Compound  Space group  observed  Functional  Remark  Heat of formation [eV per atom]
AlAsInP  #160  -  PET-MAD-S 1.6 (machine-learned potential)  -  -0.48
bismuth niobate (BiNbO4)  #31  -  TPSS  doubtful: it includes the strain energy of another functional's geometry  -1.88
magnesium titanate (MgTiO3)  #12  MgTiO3 (geikielite, rhombohedral, R-3): formation enthalpy -1573 kJ/mol, or -3.2601 eV/atom (298 K)  rSCAN  doubtful: it includes the strain energy of another functional's geometry  -3.23
hafnium germanate (HfGeO4)  #7  -  LDA  doubtful: it includes the strain energy of another functional's geometry  -2.96